First-principles data

formula  functional  remark  result
a-La0.5Si0.5O1.27N0.32/gallium nitride interface  r2SCAN with hybrid band edges  a learned potential made the glass; this method failed a lab check: barrier for electrons  conduction band offset (La0.5Si0.5O1.27N0.32 relative to GaN) 2.55 eV
Cu3VS4(110) with a Co2FeSi(110) overlayer  r2SCAN+rVV10 with HSE06 band edges  this method failed a lab check: a barrier's change between two metals on one substrate  Ec − EF at the interface 0.814 eV; EF − Ev at the interface 1.19 eV
orthorhombic bismuth vanadate (010) with a ZrMo2(110) overlayer  r2SCAN+rVV10 with HSE06 band edges  this method failed a lab check: a barrier's change between two metals on one substrate  Ec − EF at the interface 0.314 eV; EF − Ev at the interface 3.24 eV
Ru2Si/InGaAs2(110)  r2SCAN with HSE06 band edges  this method failed a lab check: a barrier's change between two contacts on one III–V crystal; this method failed a lab check: a barrier's change between two nitrides or other such compounds on Si or Ge  Ec − EF at the interface -0.280 eV; EF − Ev at the interface 0.799 eV
Fm-3m ErAs(100) on F-43m AgI(100)  r2SCAN+rVV10 with HSE06 band edges  this method failed a lab check: a barrier's change between two metals on one substrate; 4f levels left out  Ec − EF at the interface 0.728 eV; EF − Ev at the interface 1.55 eV
monolayer MoSSe (S side down) on Ir(111)  r2SCAN+rVV10 with HSE06 band edges  this method failed a lab check: a barrier's change between two contacts, against spectra  Ec − EF at the interface 0.726 eV; EF − Ev at the interface 1.22 eV
germanium(100) with a tungsten mononitride (10-12) overlayer  r2SCAN+rVV10 with HSE06 band edges  this method failed a lab check: a barrier's change between two metals on one substrate  Ec − EF at the interface 0.511 eV; EF − Ev at the interface 0.160 eV
CaGeN2(001) with a calcium(100) overlayer  r2SCAN+rVV10 with HSE06 band edges  this method failed a lab check: a barrier's change between two metals on one substrate  Ec − EF at the interface 2.07 eV; EF − Ev at the interface 1.94 eV